DFT results

With SevenNet-l3i5 (machine-learned potential), we obtain for RbKCaH4 (I4mm) a bulk elastic modulus of 19 GPa. Calculations on ScAu5 (P4/mmm) with r²SCAN-L yield an E_f of -0.4 eV atom⁻¹.